DFT results

DFT-r2SCAN predicts that interstitial oxygen in low-density amorphous InGaZnO$_{4}$ (5.24 g/cm³) (charge 0, as a peroxide ion, with O bonded to Ga at 1.93 Å, In at 2.28 Å, and O bonded to Zn at 1.96 Å, In at 2.22 Å) (remark: a learned potential made the glass) has a length of the O-O bond of 1.492 Å, a maximum harmonic wavenumber ν̃_max of the defect atoms, host held fixed of 844 cm⁻¹ and an average Bader effective charge of the O in question of -0.70 e.
rev-vdW-DF2 predicts that monoclinic CuF$_{2}$ in P2$_{1}$/c (remark: open d shells are described poorly without a U) has a highest phonon wavenumber, LO-TO splitting not included of 510 cm⁻¹, a zero-point vibrational energy of 0.047 eV atom⁻¹ and a molar vibrational entropy at 298 K (per mole of formula units) of 78.4 J/(mol K).